compound, space group, case, functional, result
Sn2CGe, Pmn21, -, PBEsol, longest distance from Ge to its first shell of neighbours 2.633 Å
ordered MgGe0.5Si0.5N2, #7, "ε_[001] = +0.75%, uniaxial", PBE, longest distance from Ge to its first shell of neighbours 1.883 Å; mean transverse strain -0.194 %